{"formula": "ferroelectric orthorhombic hafnium(IV) oxide", "case": "F-Sc pair (F_O–Sc_Hf), charge +1, spin 1/2, on the O site with 3 Hf at a mean 2.10 Å, about C1 symmetry, nucleus: Hf with 7 O at 2.03 to 2.24 Å, 2.24 Å from the atom with the most spin", "xc": "hybrid DFT (HSE06)", "remark": "a lower, rearranged state exists; the electron may be partly the host's own; the isotropic part lacks core polarization", "principal component of A(¹⁷⁷Hf) with the smallest absolute value [MHz]": -14.2, "¹⁷⁷Hf A-tensor eigenvalue of intermediate magnitude [MHz]": -15.4, "principal component of A(¹⁷⁷Hf) with the largest absolute value [MHz]": -16.7}
{"formula": "HfZrO4", "sg": "Pc", "case": "Sr on Hf's site next to Ta on Hf's site, polar orthorhombic phase, Hf and Zr in alternate (001) planes, charge 0, spin 1/2, about C1 symmetry, nucleus: Hf with 7 O at 2.03 to 2.26 Å, 2.08 Å from the atom with the most spin", "xc": "hybrid DFT (HSE06)", "remark": "this charge is never the stable one; the isotropic part lacks core polarization", "principal component of A(¹⁷⁷Hf) with the smallest absolute value [MHz]": -24.2, "¹⁷⁷Hf A-tensor eigenvalue of intermediate magnitude [MHz]": -25.8, "principal component of A(¹⁷⁷Hf) with the largest absolute value [MHz]": -27.5}